Within TASK, the (112̄0) facet of ordered MgSe₀.₅Te₀.₅ [R3̄m] (6.0 Å thin film) is found to have an EA of 2.7 eV.
Within HSE06+D3, a 2D slab of At [Cmce] (3-layer stack) is found to have an EA of 4.7 eV.
The (100) surface of BaCrO4 [Cmcm] (7.7 Å film) was studied in DFT-PBEsol, where its EA equals 4.4 eV.
The (010) surface of La2YScO6 [P21/c] (5.9 Å film) was studied in DFT-HSE06, where its EA equals 1.8 eV.
The (010) facet of SrZn₂F₆ [C2/m] (6.0 Å thin film) was studied in DFT-r2SCAN, where its EA equals 2.2 eV.
Within r2SCAN+rVV10, the (100) facet of NaMg₂AlS₄ [I4̄2m] (9.0 Å thin film) is found to have an EA of 3.7 eV.
The (100) facet of ordered Mg₀.₄Zn₀.₆S [Imm2] (3.9 Å thin film) was studied in rMS-RPBEl, where its EA equals 2.7 eV.
The (110) surface of LaTl5Te4 [C2/m] (8.9 Å film) was studied in DFT-r2SCAN, where its EA equals 3.2 eV.
The (100) facet of K₂HOBr [P2₁/m] (6.3 Å thin film) was studied in DFT-PBEsol, where its EA equals 1.1 eV.
The (110) surface of Bi2OSF2 [Pmc21] (10.3 Å film) was studied in HISS+SOC, where its EA equals 4.5 eV.
Pt substituting for Ni in a sheet of NiS2 (1 in 8) was studied in r2SCAN+rVV10, where its EA equals 4.4 eV.
The (112̄0) facet of MgCd₄Se₂Te₃ [R3m] (8.9 Å thin film) was studied in DFT (LDA), where its EA equals 4.1 eV.
A 2D slab of RuI₃ was studied in DFT-HSE06 (remark: doubtful), where its EA equals 5.0 eV.
Within AM05, the (100) facet of BaAgSF [P4/nmm] (8.4 Å thin film) is found to have an EA of 2.1 eV.
The (100) surface of KH2N [P21212] (9.2 Å film) was studied in HSE12s, where its EA equals 1.0 eV.
The (010) facet of FeBi₂F₈ [C2/m] (7.3 Å thin film) was studied in DFT-r2SCAN, where its EA equals 3.2 eV.